| Crystal | Space group | System | Theory | Remark | Result | experimental value |
|---|---|---|---|---|---|---|
| D022 NbAl$_{3}$ | - | iron-on-aluminum substitution (site 2 of 2), site fraction 1/27 | HSE12 | - | D(E) averaged from about 0.4 eV below to about 0.4 eV above E$_{F}$ 0.135 states/eV per atom; spin polarisation near the Fermi level -4.47 %; cell spin magnetic moment 4.79 μB; maximum atom-resolved spin moment 3.523 μB | - |
| (10$\bar{1}$0)-oriented CsK$_{2}$At$_{3}$ surface | #164 | 18.1 Å thick film | HISS | - | VBM depth below vacuum 5.30 eV | - |
| Zr2Ti2CrN5 | R3m | neutral Zr vacancy (site 1 of 2), 40-atom cell | DFT (r2SCAN) | - | average outward breathing displacement of the defect's nearest neighbours 0.059 angstrom; maximum host-atom displacement 0.094 angstrom | - |
| BeZnTe$_{2}$ | #26 | - | hybrid DFT (HSE06) | - | calculated band gap 2.40 eV | - |
| Sn$_{4}$GeS$_{4}$Se$_{6}$ | #8 | - | rVV10 | - | calculated E$_{g}$ (direct) 0.199 eV | - |
| SiGeC$_{2}$ | #31 | - | DFT (PBEsol) | - | electron effective mass m* 0.37 m_e | - |
| (100)-oriented SrAg$_{2}$Te$_{2}$ surface | #139 | 4.2 Å thick film | DFT (r2SCAN) | - | average nearest-neighbor distance 2.783 angstrom; slab thickness d between the centres of the outermost atoms 3.908 angstrom; shortest interatomic contact 2.652 angstrom | - |
| (111)-oriented cubic TiAl$_{3}$ surface | - | 9.1 Å thick film | rev-vdW-DF2 | - | D(E) averaged from about 0.2 eV below to about 0.2 eV above E$_{F}$ 0.406 states/eV per atom | - |
| Ca$_{2}$LaIr | #62 | - | PET-MAD-S 1.6 (machine-learned potential) | without LO-TO splitting | top zone-centre optical mode 215 cm⁻¹ | - |
| Sn2Se3Te | Pm | sheet, 1 layer | HSE06+D3 | doubtful | electron affinity 5.36 eV | - |
| La$_{2}$PtPd$_{3}$Al$_{4}$ | #115 | silicon-on-aluminum substitution (site 2 of 3), site fraction 1/16 | PET-OMat-S (machine-learned potential) | - | substitution energy E$_{sub}$ -0.13 eV | - |
| Mo$_{2}$SSe$_{3}$ | #25 | neutral missing molybdenum atom (site 4 of 4), 48 atoms/cell | evGW@r2SCAN | doubtful | calculated largest energy gap near the Fermi level 0.508 eV; calculated energy gap between occupied and unoccupied states 0.508 eV | - |
| PtCu$_{2}$Al | #12 | neutral copper-on-aluminum antisite, 36 atoms/cell | hybrid DFT (HSE06) | - | D(E) averaged from about 0.4 eV below to about 0.4 eV above E$_{F}$ 0.236 states/eV per atom | - |
| ZrNb$_{2}$N$_{3}$ | #187 | neutral missing nitrogen atom (site 1 of 3), 48 atoms/cell | DFT (PBEsol) | - | D(E) averaged from about 0.4 eV below to about 0.4 eV above E$_{F}$ 0.333 states/eV per atom | - |
| tetragonal SrCuO$_{2}$ | - | germanium-on-copper substitution, site fraction 1/8 | hybrid DFT (HSE06) | - | D(E) averaged from about 0.4 eV below to about 0.4 eV above E$_{F}$ 0.103 states/eV per atom | - |
| Mn$_{2}$As | - | (110) slab, ≈8-Å-thick layer | optPBE-vdW | doubtful | D(E) averaged from about 0.2 eV below to about 0.2 eV above E$_{F}$ 0.701 states/eV per atom; spin polarisation near the Fermi level 41.43 %; maximum atom-resolved spin moment 2.822 μB | - |
| NiTa2O6 | P42/mnm | Ca substituting for Ta, 1 in 8 | hybrid DFT (HSE06) | - | cell spin magnetic moment 5 μB; maximum atom-resolved spin moment 1.551 μB | - |
| (010)-oriented ZrVS$_{4}$ surface | #7 | 12.0 Å thick film | HSE03 | - | maximum atom-resolved spin moment 1.714 μB | - |
| CaPtSiGe$_{2}$ | #107 | - | PET-MAD-S 1.6 (machine-learned potential) | - | arithmetic mean of the Voigt and Reuss shear moduli 28.83 GPa; Hill-averaged Young's modulus 77.92 GPa; c$_{11}$ 113.6 GPa; c$_{12}$ 74.24 GPa; c$_{13}$ 69.40 GPa; c$_{33}$ 134.9 GPa | - |
| CaAl$_{2}$B$_{2}$O$_{7}$ | #155 | germanium-on-aluminum substitution, site fraction 1/8 | r2SCAN+rVV10 | - | cell spin magnetic moment 1 μB; maximum atom-resolved spin moment 0.169 μB | - |
| CaHgO2 | C2/m | - | DFT (PBEsol) | - | calculated density 6.662 g/cm3; average nearest-neighbor distance 2.057 angstrom; average distance from Ca to its 6 nearest neighbors 2.348 angstrom | - |
| berndtite (SnS$_{2}$) | #164 | - | DD-RSH-CAM | - | calculated largest energy gap near the Fermi level 2.645 eV; calculated energy gap between occupied and unoccupied states 2.645 eV | band gap = 2.21 eV (CdI2 type, indirect, optical absorption) |
| (100)-oriented Zr$_{2}$FeSi$_{2}$ surface | #127 | 9.2 Å thick film | DFT (r2SCAN) | - | D(E) averaged from about 0.2 eV below to about 0.2 eV above E$_{F}$ 0.646 states/eV per atom | - |
| Pt$_{4}$PdZn$_{5}$ | #123 | - | MS0 | - | D(E) averaged from about 0.2 eV below to about 0.2 eV above E$_{F}$ 0.214 states/eV per atom | - |